Calculated properties

formula & space group & theory & result \\
\hline
monoclinic Y₂CuP₂O & C2/m, No. 12 & r²SCAN & electric field gradient (EFG) Vzz at copper nuclei 3.56 ×10²¹ V/m²; ηQ(Cu) 0.61; magnitude of the Cu quadrupole coupling constant 19.0 MHz; maximum copper nuclear quadrupole resonance (NQR) frequency 10.0 MHz; electric field gradient (EFG) Vzz at oxygen nuclei 0.69 ×10²¹ V/m²; ηQ(O) 0.60 \\
astrakhanite-type Na₂Cd(SO₄)₂·4H₂O & - & r²SCAN & electric field gradient (EFG) Vzz at sodium nuclei -0.74 ×10²¹ V/m²; ηQ(Na) 0.74; magnitude of the Na quadrupole coupling constant 1.85 MHz; maximum sodium nuclear quadrupole resonance (NQR) frequency 1.01 MHz; electric field gradient (EFG) Vzz at cadmium nuclei -4.15 ×10²¹ V/m²; ηQ(Cd) 0.62 \\